{"compound": "PH4I", "space_group": "P4/nmm", "system": "Mo-on-P substitution, substituted fraction x = 1/8", "method": "r2SCAN+D3(BJ)", "cell parameter a [Å]": 6.351, "lattice parameter c [Å]": 4.433, "mean dopant–neighbour distance over the 4 closest atoms [Å]": 1.682, "ΔV/V (per-atom volumes) [%]": -1.279}
{"compound": "Hf4TaNb3N8", "space_group": "Pm", "system": "W-on-Hf substitution (site 3 of 4), substituted fraction x = 1/8", "method": "r²SCAN", "cell parameter a [Å]": 7.630, "lattice parameter b [Å]": 3.029, "lattice parameter c [Å]": 7.629, "mean dopant–neighbour distance over the 6 closest atoms [Å]": 2.194, "ΔV/V (per-atom volumes) [%]": -1.016}
{"compound": "TaWS3Se", "space_group": "P1", "method": "r2SCAN+D3(BJ)", "cell parameter a [Å]": 3.281, "lattice parameter b [Å]": 5.693, "lattice parameter c [Å]": 12.82}
{"compound": "SrAgCuSi2", "space_group": "I-4m2", "system": "Pb-on-Si substitution, substituted fraction x = 1/10", "method": "r²SCAN", "cell parameter a [Å]": 4.340, "lattice parameter c [Å]": 10.32, "mean dopant–neighbour distance over the 5 closest atoms [Å]": 2.792, "ΔV/V (per-atom volumes) [%]": 3.620}
{"compound": "tetragonal Zn3P2", "system": "W-on-Zn substitution (site 1 of 3), substituted fraction x = 1/24", "method": "r²SCAN", "cell parameter a [Å]": 8.039, "lattice parameter c [Å]": 11.27, "mean dopant–neighbour distance over the 3 closest atoms [Å]": 2.376, "ΔV/V (per-atom volumes) [%]": -0.358}
{"compound": "Zr5Ni4Al", "space_group": "P4/m", "method": "PBEsol", "cell parameter a [Å]": 7.102, "lattice parameter c [Å]": 9.869}
{"compound": "Pb4SnSe4Te", "space_group": "Cm", "system": "Sb-on-Pb substitution (site 2 of 4), substituted fraction x = 1/12", "method": "r²SCAN", "cell parameter a [Å]": 7.543, "lattice parameter b [Å]": 4.387, "lattice parameter c [Å]": 18.32, "mean dopant–neighbour distance over the 6 closest atoms [Å]": 2.976, "ΔV/V (per-atom volumes) [%]": -0.149}
{"compound": "Ruddlesden-Popper Sr2TiO4", "space_group": "I4/mmm", "method": "HSE06", "cell parameter a [Å]": 3.884, "lattice parameter c [Å]": 12.57, "mass per unit volume [g/cm^3]": 5.027, "avg. NN distance r_NN [Å]": 2.106, "average distance between Ti and its 6 nearest neighbours [Å]": 1.953, "observed": "a = 3.88, c = 12.6 Å (K2NiF4 type, X-ray diffraction), density = 4.7 g/cm³"}